Computed values

With r²SCAN, we obtain for Sc₄Sb₃S [No. 65] a second-order elastic constant C44 of 36.3 GPa, a second-order elastic constant C55 of 69.6 GPa and a second-order elastic constant C66 of 34.8 GPa.

Calculations on Hf3CoIrCuAl3 [P-6] with r²SCAN yield a second-order elastic constant C11 of 274 GPa, a second-order elastic constant C12 of 90.3 GPa, a second-order elastic constant C13 of 128 GPa, a second-order elastic constant C33 of 195 GPa and a second-order elastic constant C44 of 122 GPa.

Calculations on Pd₈AuIn₂ [No. 12] with r²SCAN yield a second-order elastic constant C46 of 7.1 GPa.

Calculations on Sr8Ag2N [C2/m] with r2SCAN+rVV10 yield a second-order elastic constant C44 of 3.9 GPa, a second-order elastic constant C55 of 12.8 GPa, a second-order elastic constant C66 of 7.9 GPa, a second-order elastic constant C15 of -3.9 GPa, a second-order elastic constant C25 of -1.3 GPa and a second-order elastic constant C35 of 2.6 GPa.

With r²SCAN, we obtain for La3Gd5O12 [I212121] a second-order elastic constant C44 of 60.6 GPa, a second-order elastic constant C55 of 60.2 GPa and a second-order elastic constant C66 of 58.6 GPa.

With r²SCAN, we obtain for Y₂Ru₃Zn [No. 166] a second-order elastic constant C11 of 223 GPa, a second-order elastic constant C12 of 138 GPa, a second-order elastic constant C13 of 89.3 GPa, a second-order elastic constant C33 of 216 GPa, a second-order elastic constant C44 of 35.1 GPa and a second-order elastic constant C14 of 8.7 GPa.

With r²SCAN, we obtain for Cs2K2TeO5 [P42/mnm] a second-order elastic constant C11 of 58.0 GPa, a second-order elastic constant C12 of 25.4 GPa, a second-order elastic constant C13 of 28.0 GPa, a second-order elastic constant C33 of 97.4 GPa, a second-order elastic constant C44 of 21.6 GPa and a second-order elastic constant C66 of 9.9 GPa.

With r2SCAN+rVV10, we obtain for BaSr₂S₃ [No. 71] a second-order elastic constant C11 of 91.0 GPa, a second-order elastic constant C12 of 17.9 GPa, a second-order elastic constant C13 of 44.1 GPa, a second-order elastic constant C22 of 117 GPa, a second-order elastic constant C23 of 18.3 GPa and a second-order elastic constant C33 of 92.6 GPa.